DFT results

| Compound | System | Method | Remark | Result |
|---|---|---|---|---|
| α-cristobalite SiO2(101) with a single-silanol density of 4.9 nm⁻² | band of the Si-O stretch of O bonded to Hf and Si (mixed with the Hf-O stretch of O bonded to Hf and Si; one mode per cell) at the reacting site before the step O-Hf(C5H5)(NMe2)2* → O-HfH(C5H5)(NMe2)* + MeN=CH2 (earlier: HfCp(NMe2)3 binds at O-H and loses NMe2 as HNMe2), 1.6 nm² supercell | r²SCAN+rVV10 | - | average length of the stretching bonds 1.598 angstrom; longitudinal Cartesian force constant between the bonded atoms 27.9 eV/Å²; proportion of the band due to the named motion 74 % |
| hydroxylated monoclinic HfO2(-111) with terminal and bridging OH densities of 2.3 and 2.3 nm⁻² respectively | band of the symmetric Mo-O stretch of O bonded to Hf and Mo (one mode per cell) at the reacting site before the step O-H* + O-MoO2Cl* → (O)2MoO2* + HCl (earlier: MoO2Cl2 binds at O-H and loses Cl as HCl), 1.3 nm² supercell | DFT (PBEsol) | other bonds also changed, which the equation doesn't show | average length of the stretching bonds 1.763 angstrom |
| bare ruthenium (0001) substrate | band of the antisymmetric C-H stretch of CH3 bonded to three Ru (6 modes per cell) at the reacting site after the step AlMe2* → AlMe* + Me* (earlier: AlMe3 monomer dissociates at its bond to Me), 1.0 nm² supercell | rev-vdW-DF2 | one Me had left the Al atom beforehand, which the equation doesn't show; the product may have lower forms | average length of the stretching bonds 1.125 angstrom |
| hydroxylated α-Al2O3(0001), with 15.3 bridging OH per nm² | band of the C-C stretch of CH bonded to two C and Ru (mixed with the bend of CH bonded to two C and Ru; C-C stretch of CH2 bonded to two C; the higher in wavenumber of 2 such; one mode per cell) at the reacting site after the step O-H* + Ru(EtCp)2 → O-Ru(EtCp)* + EtCpH, 1.4 nm² cell | DFT (PBEsol) | the product may have lower forms | average length of the stretching bonds 1.442 angstrom |
| a-InGaZnO4 surface at a coverage of 6.9 OH/nm² | band of the Ga-O stretch of OH bonded to Ga (one mode per cell) at the reacting site before the step O-H* + Si2Cl6 → O-Si(SiCl3)Cl2* + HCl (SiCl3 = trichlorosilyl), 1.2 nm² supercell | rev-vdW-DF2 | one small patch, and a learned potential made the glass | average length of the stretching bonds 1.807 angstrom |
| otherwise H-passivated (110) surface of Si | band of the Si-H stretch of SiH bonded to three Si (the higher in wavenumber of 2 such; one mode per cell) at the reacting site after the step H2O(g) → OH* + H* (at two bonded surface atoms (bare Si and bare Si)), 1.3 nm² supercell | rev-vdW-DF2 | the product may have lower forms | average length of the stretching bonds 1.508 angstrom |